DFT results

KNaAl2Te4 (space group I-4) / r²SCAN+rVV10 / cell volume per atom 33.8 Å³ per atom
BeLi2B (space group No. 160) / r2SCAN / cell volume per atom 10.7 Å³ per atom
YPt (space group Pm-3m) / r2SCAN / cell volume per atom 21.1 Å³ per atom
HAsO2 (space group No. 14) / r²SCAN+D4 / cell volume per atom 12.2 Å³ per atom
GaMgF3 (space group No. 221) / rev-vdW-DF2 / cell volume per atom 13.0 Å³ per atom
AlCrB (space group No. 63), no spin / r2SCAN / cell volume per atom 10.1 Å³ per atom
TcNb3Cs2O12 (space group No. 31) / r2SCAN / cell volume per atom 15.9 Å³ per atom
ZrInCl4F (space group No. 12) / r2SCAN / cell volume per atom 26.6 Å³ per atom
Al2IrMg (space group No. 136) / r2SCAN / cell volume per atom 17.9 Å³ per atom
Sc3B4 (space group Immm) / r2SCAN / cell volume per atom 12.0 Å³ per atom
Be2ThGe2 (space group No. 139) / r2SCAN / cell volume per atom 16.6 Å³ per atom
ordered Hg0.25Zn0.75 (space group No. 194) / r2SCAN / cell volume per atom 17.2 Å³ per atom